Crystal; Space group; Case; Functional; Remark; Formation energy [eV/atom]; measured
Ba2HgH6; I4/mmm, No. 139; -; LAK; doubtful: it includes the strain energy of another functional's geometry; -0.3; -
B5P3As2; R3m; -; r2SCAN meta-GGA; -; -0.3; -
Mo4AlSe8; R3m, No. 160; -; DFT (PBEsol); doubtful: it includes the strain energy of another functional's geometry; -0.6; -
Pb2SSe; P4/mmm, No. 123; -; PET-MAD-S 1.6 (machine-learned potential); -; -0.7; -
TlIn3N4; P3m1, No. 156; -; SevenNet-0 (machine-learned potential); -; 0.3; -
Mo3WSe8; -; sheet; rev-vdW-DF2; doubtful: it includes the strain energy of another functional's geometry; -0.5; -
Ru3Co6Cu5; P3m1, No. 156; -; SevenNet-0 (machine-learned potential); -; 0.1; -
Pb5S2Se3; R-3m, No. 166; -; PET-OMat-S (machine-learned potential); -; -0.6; -
fluorite-type germanium(IV) oxide; -; -; PW91; doubtful: it includes the strain energy of another functional's geometry; -0.9; GeO2 (phase not stated): formation enthalpy -580 kJ/mol (298 K)
HfZrN2; P3m1, No. 156; -; PET-OMAD-S (machine-learned potential); -; -1.9; -
TiTa2IrCo8; Cm; -; PET-OMat-S (machine-learned potential); -; -0.3; -
HfTi; C2, No. 5; -; DFT (PBE); doubtful: it includes the strain energy of another functional's geometry; 0.0; -
VSnSe4; P2/m; -; r2SCAN meta-GGA; doubtful: it includes the strain energy of another functional's geometry; -0.5; -
Sr2ZrSnO6; Fm-3m, No. 225; -; DFT (PBEsol); -; -2.8; -
SnGe2; P3m1, No. 156; -; PBE+SOC; doubtful: it includes the strain energy of another functional's geometry; 0.1; -
AsNbS4; -; two-dimensional structure; DFT (PBE); -; -0.4; -
Pt2HgTe3; P-3m1, No. 164; -; LAK; doubtful: it includes the strain energy of another functional's geometry; -0.4; -
TaSi4C5; R3m, No. 160; -; DFT (PBE); -; -0.1; -
Pb2ZrNbO6; P4mm, No. 99; -; DFT (PBE); doubtful: it includes the strain energy of another functional's geometry; -2.2; -
ScTaO4; Cmc21; -; DFT (PBE); -; -3.1; -
AuMn2CoO4; Pmmm, No. 47; -; DFT-LDA; doubtful; -0.9; -
Be2ZnBr6; C222; -; DFT (PBEsol); -; -1.0; -
copper scandium oxide; P-6m2, No. 187; -; SevenNet-0 (machine-learned potential); -; -2.0; -
β-indium(II) selenide; P6_3/mmc, No. 194; -; PBE+D3(BJ); -; -0.5; InSe (phase not stated): formation enthalpy -28.2 kcal/mol (298 K, combustion calorimetry)
InB2Sb3; Imm2; -; PET-MAD-S 1.6 (machine-learned potential); -; 0.3; -
Mg3Tm3Cr8; Immm, No. 71; -; DFT (PBE); -; 0.3; -
MgCu2SiTe4; I-4, No. 82; -; PET-OMat-S (machine-learned potential); -; -0.3; -
CsMnInF6; Imma, No. 74; -; PBE+U; -; -3.0; -
La4PO4Cl; C2/m, No. 12; -; SevenNet-0 (machine-learned potential); -; -3.0; -
Mg6Fe16P7; Fm-3m; -; DFT (PBE); -; -0.3; -
ZrSiCSn; Pmm2, No. 25; -; DFT (PBEsol); -; 0.3; -
Ca4NSbBr2; I-4m2, No. 119; -; DFT (PBEsol); -; -1.3; -